Task: estimate the MACE-MPA-0 (machine-learned potential) result for the (11-20) surface of BiInO3 (R3c) (11.7 Å film).
Answer: specific surface energy 0.85 J m-2

Q: What does HSE12s give for SnGe4Si (Cm)?
A: The calculated E_g^dir is 0.920 eV.

Task: estimate the r²SCAN result for the (010) face of zirconium monogermanide (ZrGe) (#63) (5.0 Å thick layer).
Answer: average nearest-neighbor distance ⟨d_NN⟩ 2.721 Å, separation of the film's two opposite outermost atomic planes 2.406 Å and shortest interatomic distance d_min 2.721 Å

Task: estimate the WC result for Pd4Al (P213).
Answer: mean density of states in a window of roughly ±0.4 eV centred on E_F 0.683 states/eV per atom

Task: estimate the HSE06 result for the ordered ZnS0.6Se0.4(010) surface (#44) (9.7 Å thick layer).
Answer: ionization energy 6.33 eV

Task: estimate the r²SCAN result for a neutral vanadium-on-Al antisite defect in ZnVAlO4 (#74) (28-atom cell, μ_i = μ_i(pure element)).
Answer: energy of formation 1.49 eV

Q: What does N12 give for Ag9Cu (Pmmm)?
A: The mean density of states in a window of roughly ±0.4 eV centred on E_F is 0.260 states/eV per atom.

Q: What does rVV10 give for W2MoSi5C8 (#160)?
A: The mean density of states in a window of roughly ±0.4 eV centred on E_F is 0.338 states/eV per atom.